A C atom (in a molecule with no bond to the surface; bonded to H, N and C; one of 2 alike) of intact adsorbed pyrrole on a-SiO2 functionalized with OH at 4.1 groups/nm² (surface coverage 0.69 nm⁻²) was studied in HSE06 ΔSCF on r2SCAN+rVV10 geometries (remark: its lab check passed, but had no case like this; one small patch, and a learned potential made the glass; the surface is metastable, as it has a lower form), where its C 1s core-electron binding energy (CEBE) from the adsorbate-free substrate's vacuum level on a scale anchored to one measured line equals 290.89 eV.